{"compound": "Ge_In near the a-HfO₂/a-In₂O₃ interface", "system": "at a depth of 3.1 Å in amorphous In₂O₃ from interface 1", "method": "r2SCAN", "remark": "one site in one model; a metastable level in HSE06; the glass itself may hold the carrier; includes a wider rearrangement of the stack; involves a charge at which the stack's own anions bond to each other; the same calculation in HSE06 missed its lab check", "(+3/+2) charge transition level above the a-In₂O₃ VBM [eV]": 1.03}